DFT results

With DFT (r2SCAN), we obtain for interstitial Li in wolframite-type ScTaO4 (P2/c) a relaxation volume of one Li interstitial of 5.3 Å³ and a M<sub>tot</sub>(host cell + one Li atom) − M<sub>tot</sub>(host cell) of 0.99 μB.